First-principles data

We ran DFT-r2SCAN on Ba6MgAg5 [Cmmm] and found that its electronic DOS at the Fermi energy is 1.03 per eV per atom.
When Li3Al2 [R-3m] is calculated with DFT-r2SCAN, the electronic DOS at the Fermi energy is 0.19 per eV per atom.